CdHg₂S₅Zn₂ in R3m | Stillinger-Weber (force field) | G_Hill 31.42 GPa | VRH-averaged elastic modulus E 83.45 GPa | C11 128.1 GPa | C12 59.32 GPa | C13 55.89 GPa | C33 128.9 GPa
Mg₂O₇Zn₅ in R3̄m | SevenNet-l3i5 (machine-learned potential) | G_Hill 64.60 GPa | VRH-averaged elastic modulus E 171.5 GPa | C11 268.0 GPa | C12 120.2 GPa | C13 107.7 GPa | C33 279.2 GPa
Fe₃NiV₂Zn₆ in I4mm | SevenNet-l3i5 (machine-learned potential) | G_Hill 44.70 GPa | VRH-averaged elastic modulus E 121.7 GPa | highest Gamma-point phonon wavenumber of the calculated cell 277.9 cm^-1 | ΔH_mix relative to VNi₂Zn₃ (P4/mmm) and VFe₂Zn₃ (P4/mmm) 27.58 meV/atom | Poisson's ratio ν_H in the Hill approximation 0.362 | longitudinal acoustic velocity (polycrystalline average) 5.172 km s⁻¹
Al₅Fe₄Ni in P4/mmm | EAM (force field) | G_Hill 36.89 GPa | VRH-averaged elastic modulus E 96.27 GPa | C11 104.5 GPa | C12 71.94 GPa | C13 71.64 GPa | C33 101.4 GPa
BiLuO₄ in P2/c | SevenNet-l3i5 (machine-learned potential) (remark: doubtful) | G_Hill 23.02 GPa | VRH-averaged elastic modulus E 65.21 GPa | Poisson's ratio ν_H in the Hill approximation 0.416 | longitudinal acoustic velocity (polycrystalline average) 4.089 km s⁻¹ | aggregate shear-wave velocity V_S 1.547 km s⁻¹ | θ_D from the mean sound velocity 222.9 K
HgZn3S4 in Amm2 | WC | G_Hill 21.01 GPa | VRH-averaged elastic modulus E 58.12 GPa | Poisson's ratio ν_H in the Hill approximation 0.384 | longitudinal acoustic velocity (polycrystalline average) 4.574 km s⁻¹ | aggregate shear-wave velocity V_S 1.988 km s⁻¹ | θ_D from the mean sound velocity 244.3 K
AuN₂Se in P1̄ | r2SCAN+D3(BJ) | G_Hill 4.70 GPa | VRH-averaged elastic modulus E 12.39 GPa | Poisson's ratio ν_H in the Hill approximation 0.319
AsKLiRb in P2₁/m | DFT-r2SCAN | G_Hill 8.82 GPa | VRH-averaged elastic modulus E 22.59 GPa | Poisson's ratio ν_H in the Hill approximation 0.281 | longitudinal acoustic velocity (polycrystalline average) 3.280 km s⁻¹ | aggregate shear-wave velocity V_S 1.811 km s⁻¹ | θ_D from the mean sound velocity 189.5 K
FePt₂W in P4/mmm | EAM (force field) | G_Hill 50.02 GPa | VRH-averaged elastic modulus E 138.3 GPa | C11 312.3 GPa | C12 111.5 GPa | C13 175.9 GPa | C33 224.6 GPa
GaLaNi₂ in R3̄m | SevenNet-l3i5 (machine-learned potential) | G_Hill 30.10 GPa | VRH-averaged elastic modulus E 81.47 GPa | C11 146.1 GPa | C12 72.32 GPa | C13 64.80 GPa | C33 138.2 GPa
CaMgF4 in I41md | DFT-PBEsol | G_Hill 26.49 GPa | VRH-averaged elastic modulus E 71.45 GPa | ΔH_mix relative to MgF₂ (P42/mnm) and CaF₂ (P42/mnm) 31.29 meV/atom | Poisson's ratio ν_H in the Hill approximation 0.349 | longitudinal acoustic velocity (polycrystalline average) 6.242 km s⁻¹ | aggregate shear-wave velocity V_S 3.008 km s⁻¹
HfLa₂Pt₄Sc₂Zr in C222 | PET-OMat-S (machine-learned potential) | G_Hill 23.30 GPa | VRH-averaged elastic modulus E 64.94 GPa | highest Gamma-point phonon wavenumber of the calculated cell 261.3 cm^-1 | ΔH_mix relative to LaScHfPt₂ (I4̄m2) and LaScZrPt₂ (I4̄m2) -0.352 meV/atom | Poisson's ratio ν_H in the Hill approximation 0.394 | longitudinal acoustic velocity (polycrystalline average) 3.634 km s⁻¹
Ag3Ga2AlSe6 in I-4 | PET-OMat-S (machine-learned potential) | G_Hill 17.20 GPa | VRH-averaged elastic modulus E 46.35 GPa | C11 67.96 GPa | C12 44.48 GPa | C13 43.14 GPa | C33 60.12 GPa
Al₈IrRh₅ in P2/m | PET-MAD-S 1.6 (machine-learned potential) | G_Hill 71.07 GPa | VRH-averaged elastic modulus E 185.6 GPa | highest Gamma-point phonon wavenumber of the calculated cell 386.4 cm^-1 | ΔH_mix relative to Ir₃Al₄ (R3̄m) and Rh₃Al₄ (R3̄m) 7.757 meV/atom | Poisson's ratio ν_H in the Hill approximation 0.306 | longitudinal acoustic velocity (polycrystalline average) 5.838 km s⁻¹
BaGa₂Te₄ in Cccm | DFT-r2SCAN | G_Hill 13.81 GPa | VRH-averaged elastic modulus E 34.53 GPa | Poisson's ratio ν_H in the Hill approximation 0.250 | longitudinal acoustic velocity (polycrystalline average) 2.829 km s⁻¹ | aggregate shear-wave velocity V_S 1.633 km s⁻¹ | θ_D from the mean sound velocity 163.4 K
Si₂Sn₂Ti₆Zr in R3m | PET-OMAD-S (machine-learned potential) | G_Hill 47.91 GPa | VRH-averaged elastic modulus E 127.0 GPa | highest Gamma-point phonon wavenumber of the calculated cell 357.8 cm^-1 | ΔH_mix relative to ZrTi₆Sn₄ (R3̄m) and ZrTi₆Si₄ (R3̄m) 48.03 meV/atom | Poisson's ratio ν_H in the Hill approximation 0.326 | longitudinal acoustic velocity (polycrystalline average) 5.593 km s⁻¹
CaCl₈Cu₂Sr in I422 | PET-OMat-S (machine-learned potential) | G_Hill 11.91 GPa | VRH-averaged elastic modulus E 32.23 GPa | highest Gamma-point phonon wavenumber of the calculated cell 271.3 cm^-1 | ΔH_mix relative to SrCuCl₄ (I4/mcm) and CaCuCl₄ (I4/mcm) 1.808 meV/atom | Poisson's ratio ν_H in the Hill approximation 0.353 | longitudinal acoustic velocity (polycrystalline average) 4.140 km s⁻¹
Ge₃Si₄Sn₅ in P3m1 | GFN1-xTB (tight binding) | G_Hill 23.32 GPa | VRH-averaged elastic modulus E 62.15 GPa | C11 93.16 GPa | C12 41.17 GPa | C13 41.85 GPa | C33 126.1 GPa
Ag2HgSiSeTe3 in Cm | DFT-PBEsol | G_Hill 12.63 GPa | VRH-averaged elastic modulus E 34.39 GPa | Poisson's ratio ν_H in the Hill approximation 0.362 | longitudinal acoustic velocity (polycrystalline average) 2.999 km s⁻¹ | aggregate shear-wave velocity V_S 1.395 km s⁻¹ | θ_D from the mean sound velocity 152.2 K
HgSe₂Te in C2/m | DFT (LDA) (remark: doubtful: it relaxed to a cell whose proportions differ from the given one's by over 8%) | G_Hill 21.92 GPa | VRH-averaged elastic modulus E 56.31 GPa | Poisson's ratio ν_H in the Hill approximation 0.285
AgAuScY in F4̄3m | PET-MAD-S 1.6 (machine-learned potential) | G_Hill 26.14 GPa | VRH-averaged elastic modulus E 71.01 GPa | C11 118.5 GPa | C12 65.99 GPa | C44 26.07 GPa | Poisson's ratio ν_H in the Hill approximation 0.358
Cd₃S₃Te₂Zn₂ in Cm | DFT-PBEsol | G_Hill 20.18 GPa | VRH-averaged elastic modulus E 54.06 GPa | Poisson's ratio ν_H in the Hill approximation 0.340 | longitudinal acoustic velocity (polycrystalline average) 3.961 km s⁻¹ | aggregate shear-wave velocity V_S 1.952 km s⁻¹
ZrTiNi2InSb in Fdd2 | PET-OMat-S (machine-learned potential) | G_Hill 65.27 GPa | VRH-averaged elastic modulus E 165.0 GPa | highest Gamma-point phonon wavenumber of the calculated cell 246.4 cm^-1 | ΔH_mix relative to Ti₂Ni₂InSb (I4̄2d) and Zr₂Ni₂InSb (I4̄2d) 15.33 meV/atom | Poisson's ratio ν_H in the Hill approximation 0.264 | longitudinal acoustic velocity (polycrystalline average) 5.245 km s⁻¹
SiTe in Cmc2₁ | MACE-MPA-0+D3(BJ) (machine-learned potential) | G_Hill 15.92 GPa | VRH-averaged elastic modulus E 40.18 GPa | Poisson's ratio ν_H in the Hill approximation 0.262